According to GGA-PBEsol, Li1 P1 Rh1 Sc1 in F$\bar{4}$3m has a mean atomic volume of 13.5 Å³ per atom.